DFT results

When CaMgTe$_{2}$ in Fd-3m, #227 is calculated with r²SCAN+rVV10, the calculated density is 4.59 g/cc, the energy relative to the most stable decomposition products is 34 meV per atom and the E$_{coh}$ is 3.70 eV/atom.
When Ba$_{5}$Ru$_{2}$O$_{9}$I$_{2}$ in P6$_{3}$mc, #186 is calculated with r²SCAN+rVV10, the K$_{0}$ is 37 GPa.